First-principles data

When orthorhombic YScTa2Ga4As4 [#21] is calculated with r²SCAN+rVV10 (remark: doubtful: it includes the strain energy of another functional's geometry), the enthalpy of mixing ΔH_mix from the F222 end members ScTaGa2As2 and YTaGa2As2 is 1.815 meV atom⁻¹.